DFT results

CdIn2SnO6 in R3 by r2SCAN meta-GGA -> shear modulus μ 60 GPa, Young's modulus E 160 GPa
Sr2InTaO6 in P21/c by HSE06 with spin-orbit coupling where it matters, over all directions -> effective mass of electrons 0.79 m_0